DFT results

According to HSE06 on r²SCAN geometries, an In atom (with a share of the trapped electrons; neighbours O at 2.21, 2.28, 2.32 and 2.48 Å; nearest metal Ga at 2.95 Å; 1.77 Å from the defect) at an O vacancy (charge 0; the missing O was bonded to 2 In and 2 Ga; nearest metals Ga at 1.8 Å, In at 1.8 Å, Ga at 2.2 Å, In at 2.8 Å and Ga at 3.5 Å) in amorphous In-Ga oxide (In:Ga = 1:2) (remark: such values missed their lab check, which had only other elements; a learned potential made the glass; includes a lasting rearrangement of the glass; the sign means little, as η is near 1) has a ¹¹⁵In nuclear quadrupole coupling constant (C_Q) of -111 MHz and an EFG asymmetry parameter η of 0.84.

According to r²SCAN ΔSCF on r²SCAN+rVV10 geometries, an O atom (in C2H3O2; bonded to C, and to Zn of the surface; one of 2 alike) of reacted acetic acid (split into C2H3O2 (on Zn) and H (on O)) on hydroxylated wz-ZnO(0001) (5.6 μ-OH nm⁻²) (coverage 0.92 per nm²) (remark: not checked against measurements; the slab has an unscreened polarization field; other products may be lower) has an O 1s binding energy shift relative to O bonded to C in gas-phase AcOH of -3.01 eV, an initial-state term of ΔEB(O 1s) relative to O attached to C in AcOH gas of -1.10 eV and an electronic relaxation part of the oxygen 1s XPS shift, referenced to O attached to C in AcOH vapour of -1.91 eV.

At the r²SCAN level, an In atom (bonded to 5 O; 3.90 Å from the defect) at an O vacancy holding one H (charge -1; as H on metal; the missing O was bonded to 1 In, 1 Ga and 2 Zn; nearest metals Ga at 2.0 Å, In at 2.1 Å, Zn at 2.3 Å, Zn at 2.4 Å and In at 3.6 Å) in a-InGaZnO4 (remark: such values missed their lab check, which had only other elements; a learned potential made the glass; it may ionize in a larger cell; metals trap two of the electrons, and in HSE06 such forms are almost never as stable as charge +1) shows a ¹¹⁵In nuclear quadrupole coupling constant (C_Q) of 157 MHz and an EFG asymmetry parameter η of 0.56.

According to r²SCAN+rVV10 on rescaled r²SCAN geometries, interstitial C in CoSi (P213) (most stable site, C taken from diamond) (remark: not checked against measurements) has a solution energy without ZPE correction of 4.46 eV.

According to r²SCAN+rVV10, the reaction O-H* + Hf(MeCp)2Me(OMe) → O-Hf(MeCp)2(OMe)* + CH4 (Hf(MeCp)2Me(OMe) = methoxo(methyl)bis(methylcyclopentadienyl)hafnium) at a full inhibitor layer of bis(dimethylamino)dimethylsilane (bound by SiMe2(NMe2)2 + H* → SiC4H12N* + C2H7N; 1.7 per nm²) on amorphous HfO2 surface bearing 6.7 OH groups per nm² (1.19 nm² cell) (remark: not checked against measurements; a surface atom is drawn up, over an unknown barrier; one patch of a glass that a learned potential made; the separated products may be too high) has an overall reaction energy, separated reactants to separated products of -0.66 eV.

At the ωB97X-D3(BJ) level, the gas-phase conversion of SiCl(CH3)3 to SiCl(CH3)2(NHNH2) via protonolysis by N2H4 with release of CH4 shows a reacting Si-C bond length in reactant 1 of 1.86 Å, a Mayer bond order in reactant 1 of the Si–C bond involved in the reaction of 1.15, a net charge on the Si atom in reactant 1 by Hirshfeld partitioning of 0.39 e, a second reactant's reacting H–N bond length of 1.02 Å and a BO_Mayer(H–N) of the reacting bond in reactant 2 of 0.99.

At the PBE0-D3(BJ)/SMD//B3LYP-D4 level, the aqueous cleavage of the Si-O bond of Si(OH)2-O in the ring Si(OH)2O(Si(OH)2O) (a cluster model of strained SiO2) by HF (3 further explicit waters, etchant at 1 mol/L, associative path) (remark: this method missed its lab check) shows a Δ‡G at 25 °C (greatest increase from the reactants or any preceding local minimum) of 25.1 kJ/mol and a lg(k/s⁻¹) per bond from Eyring theory at 25 °C and c(etchant) = 1 mol/L of 8.4.

According to r²SCAN + Boltzmann transport with electron-phonon scattering, A7 phosphorus (remark: this method missed its lab check on Hall coefficients for a constant mean free path; without dispersion, so weakly bound layers or chains may lie too far apart) has an ordinary low-field Hall coefficient RH for B ∥ a at 295 K (negative for electrons) of 52.3 ×10⁻¹⁰ m³/C, a 295 K low-field ordinary Hall coefficient (B along c, electrons negative, holes positive) of 5.24 ×10⁻¹⁰ m³/C, an orientationally averaged weak-field ordinary Hall coefficient at 295 K of 36.6 ×10⁻¹⁰ m³/C and a phonon-limited Hall mobility at 295 K from direction-averaged transport coefficients of 91 cm2/V·s.

According to harmonic transition-state theory on RPBE//rev-vdW-DF2, the reaction NbI2* → NbI* + I* on Si-terminated NbSi2(10-12) has a 300 °C reverse rate constant per site at unit coverages, log10(k/s⁻¹) of 9.5.

At the DD-RSH-CAM level, Au_Ti in anatase titania (I41/amd) (remark: this charge state isn't settled) shows an Au–O nearest-neighbour bond length for charge +3 of 1.95 Å, a displacement of Au from the lattice site in charge state +3 of 0.15 Å, an Au–O nearest-neighbour bond length for charge +2 of 1.93 Å and a displacement of Au from the lattice site in charge state +2 of 0.02 Å.

At the harmonic transition-state theory on r²SCAN+rVV10//rev-vdW-DF2 level, CH2OH* → CHOH* + H* on Al/Co-terminated CoAl(110) (remark: the same calculation in rev-vdW-DF2 missed its lab check on barriers; the slab's lower magnetic state isn't used) shows a log10 of the rate constant of the forward reaction in s⁻¹ at 200 °C of 12.0, a log10 of the rate constant of the forward reaction in s⁻¹ at 300 °C of 12.2, a log10 of the rate constant of the forward reaction in s⁻¹ at 400 °C of 12.4 and a 300 °C reverse rate constant per site at unit coverages, log10(k/s⁻¹) of 8.4.

According to ωB97X-D3(BJ), the reactant adduct in the vapor-phase ligand-exchange step TaCl5 + AlH(CH3)2 → TaHCl4 + Al(CH3)2Cl (singlet) has a distance between the Al and Cl atoms that become bonded in the reaction of 2.25 Å and a bond order (Mayer) of the Al–Cl bond formed on going from reactants to products of 0.65.

At the RPBE+D4 level, the coincidence interface of Pnma NiSi(010) with two sheets of graphene (matched at 4:21 surface cells, rotated by 12.6°, graphene strained by 2.4% and 1%) (remark: the same calculation in r2SCAN missed its lab check; an idealized interface; a lower structure may exist) shows a W_adh of 0.42 J m⁻² and a work of separation for cleavage at the interface, each surface retaining its interfacial atoms of 0.44 J m⁻².

According to scalar-relativistic MP2, a pair of neutral Cr and As atoms in vacuum (lowest electronic state found, relative to the separate atoms) (remark: not checked against measurements) has an interaction energy at a separation of 0.9 Å of 165.8 eV, an interaction energy at a separation of 1 Å of 103.4 eV, an interaction energy at a separation of 1.1 Å of 64.33 eV, an interaction energy at a separation of 1.2 Å of 42.27 eV, an interaction energy at a separation of 1.3 Å of 26.38 eV and an interaction energy at a separation of 1.5 Å of 9.553 eV.

At the HSE06 on r²SCAN geometries level, rhombohedral InGaZnO4 (R3m) with Ge substituting for 25% of the Zn (3.1×10²¹ dopants per cm³) (crystal with Ga and Zn in separate layers, periodic array of neutral dopants, at the undoped r2SCAN lattice, no spin-orbit coupling) (remark: this method missed its lab check) shows an electron optical mass parallel to c for the rigid-band host at equal carrier concentration of 1.05 m_0 and a basal-plane (⊥ c) electron conductivity mass of the pristine host under equivalent rigid-band n-type doping of 0.673 m_0.

At the r²SCAN+rVV10//rev-vdW-DF2 level, the reaction CH3C(CH2)N* → CH2C(CH2)N* + H* on Si-terminated TaSi2(10-12) (remark: the same calculation in rev-vdW-DF2 missed its lab check; the surface itself rearranges) shows an activation energy from the adsorbed reactant of 1.43 eV.

At the r²SCAN level, Al0.75Sc0.25N (wurtzite), Hf content 12.5% of cation sites, compensating cation vacancies 4.17% of cation sites (stress-free, one quasi-random Al28Sc12Hf6N48 cell, single domain) (remark: the same calculation in r2SCAN+rVV10 missed its lab check) shows a d33 of 26.8 pm/V, a d31 of -8.9 pm/V, a d15 of -1.4 pm/V and an effective piezoelectric coefficient d33,f of a clamped film along c of 15.60 pm/V.

At the r²SCAN+rVV10 level, rutile TiO2 with 2 Ti replaced by Al and 1 oxygen vacancy in a supercell of 24 formula units (lowest arrangement found, stress-free, space group Amm2) (remark: not checked against measurements) shows an ECoN(Ti) of 5.7, a maximum Ti displacement from the ideal position of 0.35 Å and a maximum O displacement from the ideal position of 0.13 Å.

At the HSE06 on r²SCAN geometries level, the 102 O atoms in amorphous Ga-Zn oxide (Ga:Zn = 5:1) (defect-free, quenched sample 1) (remark: such values missed their lab check; a learned potential made the glass) shows an avg. ¹⁷O QCC magnitude (C_Q, all sites) of 4.95 MHz, an average absolute nuclear quadrupole coupling constant (C_Q) of ¹⁷O for the 80 sites with 3-fold metal coordination of 5.51 MHz and an average absolute nuclear quadrupole coupling constant (C_Q) of ¹⁷O for the 20 sites with 4-fold metal coordination of 2.69 MHz.

At the PBEsol on r²SCAN geometries level, Mg dissolved in TiSi2 (titanium disilicide) (Fddd) (rich limits set by the pure elements or spontaneous vacancies, ignoring other compounds) (remark: not checked against measurements; a lower, disordered structure isn't counted; this route is in doubt) shows an activation energy for interstitial diffusion at equilibrium under Ti-rich conditions, referenced to the most stable site of 3.64 eV and an activation energy for interstitial diffusion at equilibrium under Si-rich conditions, referenced to the most stable site of 3.48 eV.

According to rev-vdW-DF2, CHCHO adsorbed on Mo(110) has a d_min(C–Mo), adsorbate C to surface Mo of 2.15 Å, a d_min(O–Mo), adsorbate O to surface Mo of 2.12 Å, an intramolecular C–H bond length of the adsorbed species of 1.10 Å, a C–C bond length in the adsorbate of 1.39 Å and an intramolecular C–O bond length of the adsorbed species of 1.38 Å.

At the transition-state theory on optB88-vdW//r²SCAN+rVV10 level, MoF6 adsorbed on a full inhibitor layer of 3-hexyne (bound by hexyne → C6H9* + ½ H2; 2.8 per nm²) on bare TiN(100) (1.78 nm² cell, gas at 10 Pa) (remark: not checked against measurements; its electronic state is in doubt; with estimated vibrations) shows a log10 of the equilibrium fractional coverage of the molecular (non-dissociated) precursor state at 400 °C, ignoring its reactions of 0.0.

According to HISS, v_Si in 3C-silicon carbide (net spin 1 μB at charge +1 and 0 μB at charge 0) (remark: the same atoms are lower as another defect; may be a broken-symmetry spin state; the spin is unsure; from an extrapolated curve; such barriers missed their lab check, and real ones can be far lower) has a Marcus activation energy for hole capture by the defect in charge state 0 of 0.05 eV.

At the HSE level, the v_Si–v_O complex in α-quartz silicon dioxide (net spin 1 μB at charge +1 and 0 μB at charge 0) (remark: one charge is never the lowest (negative U); from an extrapolated curve; such values missed their lab check) shows a relaxation energy in charge state +1, from the equilibrium geometry of charge state 0 of 1.69 eV and a Huang–Rhys factor in charge state +1, starting from the geometry of charge state 0 of 44.

At the HSE level, F-for-O substitution in the TiN(001)/a-HfO2/TiN(001) stack (2.0 Å from the electrode's outer plane at interface 1, at a site bonded to 2 Hf + 1 Ti, 8.6×10¹³ per cm²) (remark: one site in one model) shows a defect-to-electrode electron transfer (Bader charge analysis) of 0.48 and a net Bader charge of the F atom of -0.82 e.

At the transition-state theory on rev-vdW-DF2//r²SCAN+rVV10 level, MoCl5 adsorbed on a full inhibitor layer of butanoic acid (bound by nPrCOOH + OH* → C4H7O2* + H2O; 4.5 per nm²), less one molecule per cell, on amorphous Al2O3 with 7.2 OH per nm² (1.11 nm² cell, gas at 10 Pa) (remark: not checked against measurements; one patch of a glass that a learned potential made; the reference layer relaxed to a lower form; the slab has a lower form; with estimated vibrations) shows a log10 of the equilibrium fractional coverage of the molecular (non-dissociated) precursor state at 400 °C, ignoring its reactions of -4.1.

According to ωB97X-D3(BJ), gaseous Zr(O)H⁻ (singlet, anion of: hydridooxozirconium) has a Hirshfeld charge of the zirconium atom of -0.20 e, a Hirshfeld charge of the oxygen atom of -0.55 e and a Hirshfeld charge of the hydrogen atom of -0.25 e.

At the PBEsol + Boltzmann transport with a constant mean free path level, alpha-AuSe (C2/m) (r2SCAN structure, axes b < c < a) (remark: the same calculation in r2SCAN missed its lab check; without dispersion, so weakly bound layers or chains may lie too far apart; a component's sign depends on the scattering that is assumed; so anisotropic that a polycrystal's value can lie far from the mean; numerically unsure, as it hardly conducts in one direction) shows an orientationally averaged weak-field ordinary Hall coefficient at 295 K of 13.4 ×10⁻¹⁰ m³/C.

According to r²SCAN, an O atom (bonded to 1 In and 3 Zn; 3.68 Å from the defect) at an O vacancy (charge +2; the missing O was bonded to 1 In, 1 Ga and 2 Zn; nearest metals Zn at 1.8 Å, In at 2.3 Å, Zn at 2.5 Å, Zn at 3.0 Å and Ga at 3.1 Å) in a-In–Ga–Zn–O with cation ratio In:Ga:Zn = 1:1:2 (remark: such values missed their lab check; a learned potential made the glass; includes a lasting rearrangement of the glass) has a ¹⁷O quadrupolar coupling constant C_Q of 2.24 MHz and an EFG asymmetry parameter η of 0.46.

At the HSE06 on r²SCAN geometries level, a Ga atom (neighbours O at 1.84, 1.85 and 1.93 Å; nearest metal Zn at 2.99 Å; 1.85 Å from the defect) with the most spin in its sphere at an O vacancy (charge +1; the missing O was bonded to 2 Ga and 2 Zn; nearest metals Ga at 1.8 Å, Zn at 1.9 Å, Ga at 2.4 Å, Zn at 2.4 Å and Ga at 3.5 Å) in a-In–Ga–Zn–O with cation ratio In:Ga:Zn = 1:3:6 (remark: a learned potential made the glass; this form is never the stable one in HSE06) shows an atomic s spin population ρs in the PAW sphere of 0.133 electrons, a spin-up minus spin-down p occupancy of the atom's PAW sphere of 0.116 electrons and a d contribution to the atomic spin moment inside the PAW sphere of 0.007 electrons.

According to transition-state theory on rev-vdW-DF2//r²SCAN+rVV10, the reaction Ru(tmm)(CO)3 → Ru(tmm)(CO)2* + CO (Ru(tmm)(CO)3 = tricarbonyl(trimethylenemethane)ruthenium) at a full inhibitor layer of bis(dimethylamino)dimethylsilane (bound by SiMe2(NMe2)2 + H* → SiC4H12N* + C2H7N; 1.4 per nm²) on Cu2O(100) with 5.6 bridging OH per nm² (a model of copper's native oxide) (1.43 nm² cell, gas at 10 Pa) (remark: not checked against measurements; with estimated vibrations) has a log10 of the site-normalised net rate (s⁻¹) at 150 °C, parallel reactions not considered of -18.4, a log10 of the site-normalised net rate (s⁻¹) at 250 °C, parallel reactions not considered of -15.2 and a log10 of the site-normalised net rate (s⁻¹) at 350 °C, parallel reactions not considered of -12.9.

At the LAK on r²SCAN geometries level, an O atom (bonded to 2 In and 2 Ga; 3.63 Å from the defect) at interstitial H (charge +1; as a hydroxyl; nearest metals Ga at 2.4 Å, Ga at 2.5 Å, In at 2.5 Å, In at 2.6 Å and Ga at 3.1 Å) in amorphous InGaO_x (In/Ga = 1/1) (remark: such values missed their lab check; a learned potential made the glass) shows a ¹⁷O quadrupolar coupling constant C_Q of 1.43 MHz.